DFT results

## clean TiN(100) surface, N atom (in C10H24N3W; bonded to C and W) of the adsorbed product of the step W(NtBu)2(NMe2)2 → W(NtBu)2(NMe2)* + NMe2*, coverage 0.86 per nm²
r²SCAN ΔSCF on r²SCAN+rVV10 geometries results
remark: its lab check passed, but had no case like this; the product may have lower forms
binding energy of the N 1s photoemission line (zero at the Fermi level, calibrated using one measured line): 397.42 eV
N 1s CLS relative to the substrate component: 0.20 eV
N 1s initial-state shift vs. the substrate line: -0.07 eV
final-state (screening) contribution to the N 1s binding energy shift from the substrate line: 0.27 eV